Calculated properties

Q: What does G0W0@ωB97X-D3(BJ)//ωB97X-D3(BJ) give for gaseous SiCl3(NEtMe) (name: trichloro(ethylmethylamino)silane)?
A: The binding energy of occupied level 13 (counted from the highest, with levels of like energy grouped) is 16.5 eV and the binding energy of occupied level 14 (counted from the highest, with levels of like energy grouped) is 17.8 eV.